Computed values

crystal; symmetry; system; method; remark; result
MgAl2O4 spinel; Fd-3m; Au on Mg's site; r2SCAN meta-GGA; -; "distance between Au and its nearest neighbor O in the +2 charge state 1.92 angstrom; Au displacement from the ideal lattice site, charge state +2 0.52 angstrom; distance between Au and its nearest neighbor O in the 0 charge state 1.99 angstrom; Au displacement from the ideal lattice site, charge state 0 0.35 angstrom; distance between Au and its nearest neighbor O in the -1 charge state 2.15 angstrom; Au displacement from the ideal lattice site, charge state -1 0.02 angstrom"
Nb4N3; I4/mmm; Ti on Nb's site, the lowest of the inequivalent sites, rich limits set by the pure elements or spontaneous vacancies, ignoring other compounds; r2SCAN meta-GGA; not checked against measurements; "defect formation energy of dissolved Ti, Nb-rich chemical potentials, bulk Ti reference -1.32 eV; defect formation energy of dissolved Ti, N-rich chemical potentials, bulk Ti reference -2.95 eV"
diffusion of Si along the Σ9 (221)[1-10] symmetric tilt grain boundary of fcc Rh; -; -; GGA-PBEsol; the same calculation in r2SCAN missed its lab check; segregation energy referenced to the solute's lowest-energy site in bulk Rh (negative values favor segregation) -0.56 eV
hydroxylated rutile SnO2(110), with 4.7 terminal OH and 4.7 bridging OH per nm²; -; "reaction O-GaEt2* + H2O → O-GaEt(OH)* + C2H6 (co-reactant's ligand exchange; following O-H* + GaEt3 → O-GaEt2* + C2H6; the grafted Ga is bonded to one O and one OH of the surface), 1.29 nm² cell"; transition-state theory on HSE06-D3(BJ)//r2SCAN+rVV10; "r2SCAN+rVV10 missed its lab check on barriers; sensitive to the slab's thickness"; "log₁₀ of the first-order rate constant for reaction from the adsorbed state, in s⁻¹, at 300 °C 2.0; log₁₀ of the first-order rate constant for reaction from the adsorbed state, in s⁻¹, at 400 °C 3.5"
tetragonal (P42/nmc) Hf0.5Zr0.5O2 with Ge on 6.25% of the cation sites and Ti on 6.25% of the cation sites; -; stress-free, one quasi-random Hf14Zr14Ge2Ti2O64 cell; DFT-LDA; the same calculation in r2SCAN+rVV10 missed its lab check; energy referenced to the polar Pca21 structure -4.6 meV per formula unit
fluorinated monoclinic HfO2(-111), with 18.3 F per nm²; -; "reaction Hf* + 4 F* + 2 Ga(NMe2)3(g) → Hf vacancy + HfF2(NMe2)2(g) + 2 GaF(NMe2)2(g) at a top Hf atom (originally bonded to 6 F; already out on the surface, 6.3 Å from its lattice site), in a rebuilt form of the surface, 1.31 nm² cell"; rev-vdW-DF2//r2SCAN+rVV10; "r2SCAN+rVV10 missed its lab check on which materials etch; the surface has many rebuilt forms, and lower ones may exist; the surface is metastable, as it has a lower form"; total reaction energy per atom removed 2.79 eV
amorphous In-Ga oxide (In:Ga = 1:5); -; O atom (bonded to 3 Ga at 1.85 to 1.95 Å), defect-free, quenched sample 7; HSE06 on r2SCAN geometries; "such values missed their lab check; a learned potential made the glass"; ¹⁷O C_Q 6.70 MHz
monoclinic ZrO₂; P2₁/c; fluorine–fluorine defect pair (F_O–Fᵢ), charge +1, spin 1/2, on the O site with 3 Zr at a mean 2.09 Å, about C1 symmetry, nucleus: Zr with 7 O at 2.06 to 2.32 Å and 1 F at 2.18 Å, 2.24 Å from the atom with the most spin; PBEsol on HSE06 geometries; "the isotropic part is numerically unsure by about 3 MHz; the isotropic part lacks core polarization"; isotropic component of the ⁹¹Zr hyperfine tensor 2.12 MHz